Simulation summary

non-crystalline InGaZnO$_4$, O atom (bonded to 1 In, 1 Ga and 1 Zn at 1.88 to 2.13 Å), quenched, defect-free, sample ID 8
functional: DFT-r2SCAN
remark: such values missed their lab check; a learned potential made the glass
quadrupole coupling C_Q of ¹⁷O: 3.36 MHz
field-gradient asymmetry η: 0.39

the reaction H2* → 2 H* on Mo(110) precovered with 2.3 PhEt per nm², 1.75 nm² cell, PhEt: ethylbenzene
functional: r²SCAN+rVV10//rev-vdW-DF2
remark: the same calculation in rev-vdW-DF2 missed its lab check on clean surfaces' barriers; the clean surface's cell may differ in width
energy of the transition state less that on the clean surface, both relative to the gas: 0.03 eV

gaseous SBr2, name: sulfur dibromide
functional: binary-encounter-Bethe (BEB) theory on Hartree-Fock orbitals with an ωB97M-V threshold
remark: not checked against measurements
peak total electron-impact ionization cross section: 11.2 Å²
electron energy at the peak of the ionization cross section: 62 eV

(100) face of silicon, 2×1 reconstructed and covered with one hydrogen per dimer atom, after 5.1 hydrogen atoms per square nanometer are swapped for fluorine, recoil ejection of SiF from the surface, 1.18 nm² cell, 0 K, initial velocity along the outward normal given to the whole SiF unit, which is anchored by 3 Si-Si bonds and whose Si sits 1.52 Å below the top atom
functional: r²SCAN molecular dynamics
remark: not checked against measurements
outward kinetic energy left to the SiF once it has escaped (estimated after a recoil of 8.61 eV): 0.41 eV
outward kinetic energy left to the SiF once it has escaped (estimated after a recoil of 9.166 eV): 1.09 eV

1 ML H(fcc)/Ru(0001), F atom (in HF, which has no bond to the surface; bonded to H) of reacted XeF2 (split into Xe (with no bond to the surface), F (on Ru) and HF (with H from the slab, with no bond to the surface)), θ = 0.99 nm⁻²
functional: PBEsol ΔSCF on r²SCAN+rVV10 geometries
remark: not checked against measurements; other products may be lower
core-level F 1s binding-energy shift (relative to F bonded to Xe in gaseous XeF2, after adding the adsorbate-free surface's work function): -0.83 eV

low-cristobalite SiO$_2$(101) (single-silanol coverage: 4.9 nm⁻²), band of the antisymmetric Hf-Cl stretch of Cl bonded to Hf (the higher in wavenumber of 2 such; one mode per cell) at the reacting site after the step Hf-O-H* + HfCl4 → Hf-O-HfCl3* + HCl (earlier: HfCl4 binds at O-H and loses Cl as HCl, then H2O replaces the grafted group's Cl with OH, releasing HCl (three times)), 1.6 nm² surface cell
functional: r²SCAN+rVV10
remark: the product may have lower forms; less sure, as it couples to atoms that were held
share of the named motion in the band: 78 %

Li4Sr3Sb4 (Immm), r2SCAN structure, axes a < b < c
functional: PBEsol + Boltzmann transport with a constant mean free path
remark: the same calculation in r2SCAN missed its lab check; without dispersion, so weakly bound layers or chains may lie too far apart; a component's sign depends on the scattering that is assumed; so anisotropic that a polycrystal's value can lie far from the mean
ordinary weak-field Hall coefficient at 295 K (negative if electron-like) (field along a): 46.4 ×10⁻¹⁰ m³/C
ordinary weak-field Hall coefficient at 295 K (negative if electron-like) (field along b): 127 ×10⁻¹⁰ m³/C
ordinary weak-field Hall coefficient at 295 K (negative if electron-like) (field along c): 23.0 ×10⁻¹⁰ m³/C
ordinary weak-field Hall coefficient at 295 K (negative if electron-like) (averaged over directions): 65.3 ×10⁻¹⁰ m³/C

hydroxylated monoclinic ZrO2(-111), with 4.5 bridging OH per nm², reaction Ru(tmm)(CO)3 → Ru(tmm)(CO)2* + CO (Ru(tmm)(CO)3 = tricarbonyl(trimethylenemethane)ruthenium) at a full inhibitor layer of butanal (bound by butanal + H* → C4H9O*; 3.0 per nm²), less one molecule per cell,, 1.33 nm² cell
functional: r²SCAN+rVV10
Bader charge of the reacting O atom at the transition state: -1.28 e
Bader charge of the reacting Ru atom at the transition state: 0.86 e
Bader charge of the reacting C atom at the transition state: 1.09 e

hydroxylated monoclinic HfO2(-111), with 2.3 terminal OH and 2.3 bridging OH per nm², surface Hf atom (bonded to 6 O, and to Xe of the adsorbate; 1.9 Å below the adsorbate-free surface's top heavy atom) beside reacted XeF2 (split into Xe (on Hf) and 2 × F (on Hf)), coverage 0.76 per nm²
functional: r²SCAN ΔSCF on r²SCAN+rVV10 geometries
remark: its lab check passed, but had no case like this; other products may be lower; less sure for a transition metal in a compound
core-level Hf 4f7/2 binding-energy shift (relative to the substrate's own line): 0.06 eV
initial-state part of the Hf 4f7/2 shift (relative to the substrate's own line): -0.02 eV
final-state (screening) part of the Hf 4f7/2 shift (relative to the substrate's own line): 0.08 eV

O interstitial in amorphous In-Ga-Zn-O (In:Ga:Zn = 2:1:2), at a site where it rests at charge 0 as a peroxide ion, with O bonded to Ga at 2.12 Å, In at 2.23 Å, and O bonded to Ga at 1.94 Å, Zn at 1.97 Å
functional: DFT-HSE06
remark: a learned potential made the glass; not checked against measurements, and a related check on crystals missed; one site in one model
transition level above valence band (0/-2): 1.70 eV

free-standing hexagonal BN monolayer with one N atom replaced by Au
functional: DFT-HSE06
remark: a lower bound, as the guest's own compounds aren't counted; not checked against measurements
formation energy when neutral (B-rich, with Au from fcc Au): 5.25 eV
formation energy when neutral (N-rich, with Au from fcc Au): 7.92 eV

gas-phase electron-impact dissociative ionization e + C$_2$H$_5$Cl → CH$_2$Cl⁺ + CH$_3$ + 2e, parent molecule: chloroethane
functional: r²SCAN-D4//ωB97X-D3(BJ)
thermochemical threshold energy at 0 K: 12.34 eV